1. amorphous La2O3, one He atom, at one cell's lowest site, centred 0.63 Å from the nearest atom of the undisturbed glass, closest contact He to La 2.69 Å: r2SCAN+rVV10 (remark: not checked against measurements; a learned potential made the glass; bonds of the glass change; counted from a lower form of the glass) dissolution energy (referenced to the free gas, negative if favorable) 0.21 eV, ZPE term in the dissolution energy 0.05 eV
2. Mo₃Al (Pm3̄n, #223), Ga incorporated on the Al sublattice, rich limits set by the pure elements or spontaneous vacancies, ignoring other compounds: r²SCAN (remark: not checked against measurements) solution energy of Ga under Mo-rich conditions, relative to bulk Ga -0.77 eV, solution energy of Ga under Al-rich conditions, relative to bulk Ga 0.26 eV
3. iridium monosilicide (Pnma, #62), Ti incorporated on the Si sublattice: optB86b-vdW on r2SCAN geometries (remark: not checked against measurements) Ti impurity formation energy, referenced to bulk Ti and bulk Si 0.35 eV
4. tantalum(III) nitride (P6̄2m, #189), Rh interstitial defect: optB86b-vdW on r2SCAN geometries (remark: not checked against measurements; may not be converged with the cell's size; it pushes an atom of N off its site) dissolution energy of Rh, referenced to bulk Rh 6.94 eV
5. Ni₂Al₃ (P3̄m1, #164), Sb incorporated on the Al sublattice, the lowest of the inequivalent sites, rich limits set by the pure elements or spontaneous vacancies, ignoring other compounds: optB86b-vdW on r2SCAN geometries (remark: not checked against measurements) solution energy of Sb under Ni-rich conditions, relative to bulk Sb -0.12 eV, solution energy of Sb under Al-rich conditions, relative to bulk Sb 0.91 eV
6. cobalt disilicide (Fm3̄m, #225), Bi incorporated on the Co sublattice: PBEsol on r2SCAN geometries (remark: not checked against measurements) Bi impurity formation energy, referenced to bulk Bi and bulk Co 5.24 eV
7. tantalum heminitride (P3̄1m, #162), In incorporated on the Ta sublattice, rich limits set by the pure elements or spontaneous vacancies, ignoring other compounds: r²SCAN (remark: not checked against measurements) solution energy of In under Ta-rich conditions, relative to bulk In 3.24 eV, solution energy of In under N-rich conditions, relative to bulk In 1.69 eV
8. molybdenum monocarbide (P6̄m2, #187), Ag incorporated on the Mo sublattice, rich limits set by the pure elements or spontaneous vacancies, ignoring other compounds: RPBE on r2SCAN geometries (remark: not checked against measurements) solution energy of Ag under Mo-rich conditions, relative to bulk Ag 5.07 eV, solution energy of Ag under C-rich conditions, relative to bulk Ag 4.70 eV
9. extra Ir atom in borophosphosilicate glass at a 3:2:14 ratio of B to P to Si, charge +1, Fermi level at mid-gap, mean over cells' lowest sites: r²SCAN (remark: not checked against measurements; the glass is a bond-switching model) dissolution energy relative to bulk Ir 5.17 eV, solution energy relative to a free Ir atom -1.93 eV
10. ScAl (Pm3̄m, #221), Nb incorporated on the Sc sublattice: PBEsol on r2SCAN geometries (remark: not checked against measurements) Nb impurity formation energy, referenced to bulk Nb and bulk Sc 1.11 eV
11. NiAl (Pm-3m), Y on Al's site, rich limits set by the pure elements or spontaneous vacancies, ignoring other compounds: RPBE on r2SCAN geometries (remark: not checked against measurements) solution energy of Y under Ni-rich conditions, relative to bulk Y 0.62 eV, solution energy of Y under Al-rich conditions, relative to bulk Y 1.66 eV
12. an extra Mo atom in hydrogenated amorphous silicon carbonitride (SiCN:H) with 21% H, charge +1, Fermi level at mid-gap, mean over cells' lowest sites: r²SCAN (remark: not checked against measurements; the glass is a bond-switching model; the guest binds to a flaw of the glass in some cells; the glass settled further in some cells) dissolution energy relative to bulk Mo 1.50 eV, solution energy relative to a free Mo atom -4.12 eV
13. titanium trialuminide (I4/mmm, #139), vanadium incorporated on the Al sublattice, the lowest of the inequivalent sites, rich limits set by the pure elements or spontaneous vacancies, ignoring other compounds: PBEsol on r2SCAN geometries (remark: not checked against measurements) solution energy of V under Ti-rich conditions, relative to bulk V 0.35 eV, solution energy of V under Al-rich conditions, relative to bulk V 0.89 eV
14. amorphous TiSi₂O₆ network, one NO molecule, at one cell's lowest site, centred 2.93 Å from the nearest atom of the undisturbed glass, closest contact N to Ti 2.46 Å: r2SCAN on r2SCAN+rVV10 geometries (remark: not checked against measurements; a learned potential made the glass; the search can miss sites where the gas takes an electron or reacts) dissolution energy (referenced to the free gas, negative if favorable) -0.34 eV
15. RuTi (Pm3̄m, #221), Cd incorporated on the Ru sublattice, rich limits set by the pure elements or spontaneous vacancies, ignoring other compounds: optB86b-vdW on r2SCAN geometries (remark: not checked against measurements) solution energy of Cd under Ru-rich conditions, relative to bulk Cd 2.49 eV, solution energy of Cd under Ti-rich conditions, relative to bulk Cd 0.96 eV
16. amorphous LaAlO3, one He atom, at one cell's lowest site, centred 2.5 Å from the nearest atom of the undisturbed glass, closest contact He to O 2.53 Å: PBE0-D3(BJ) on r2SCAN+rVV10 geometries (remark: not checked against measurements; a learned potential made the glass) dissolution energy (referenced to the free gas, negative if favorable) 0.20 eV
17. nickel (Fm3̄m, #225), S interstitial defect, ferromagnetic, most stable site, S next to 6 Ni, S taken from H2S with release of H2: RPBE (remark: not checked against measurements) E_sol (no ZPE) 2.18 eV, ZPE-corrected solution energy 2.12 eV
18. WC (P-6m2), Sc on W's site: PBEsol on r2SCAN geometries (remark: not checked against measurements; may not be converged with the cell's size) Sc impurity formation energy, referenced to bulk Sc and bulk W 1.78 eV
19. Ga atom inserted into amorphous Ga₂O₃, charge +1, Fermi level at mid-gap, mean over cells' lowest sites: r2SCAN+rVV10 on r2SCAN geometries (remark: not checked against measurements; a learned potential made the glass; charge or spin leaves the guest in some cells) dissolution energy relative to bulk Ga -1.60 eV, solution energy relative to a free Ga atom -4.63 eV
20. vanadium aluminium carbide (P6₃/mmc, #194), Mo interstitial defect: RPBE on r2SCAN geometries (remark: not checked against measurements; it pushes an atom of Al off its site) dissolution energy of Mo, referenced to bulk Mo 4.25 eV
21. RhSi (Pnma), Be on Rh's site: RPBE on r2SCAN geometries (remark: not checked against measurements) Be impurity formation energy, referenced to bulk Be and bulk Rh 2.10 eV
22. Rh atom inserted into amorphous Nb₂O₅, charge +1, Fermi level at mid-gap, mean over cells' lowest sites: r2SCAN+rVV10 on r2SCAN geometries (remark: not checked against measurements; a learned potential made the glass; the glass settled further in some cells) dissolution energy relative to bulk Rh 0.48 eV, solution energy relative to a free Rh atom -5.31 eV
23. Mo3Si (Pm-3n), Bi on Mo's site: RPBE on r2SCAN geometries (remark: not checked against measurements) Bi impurity formation energy, referenced to bulk Bi and bulk Mo 4.96 eV
24. WSi2 (I4/mmm), interstitial Ge: r²SCAN (remark: not checked against measurements; may not be converged with the cell's size; it pushes an atom of Si off its site) dissolution energy of Ge, referenced to bulk Ge 7.02 eV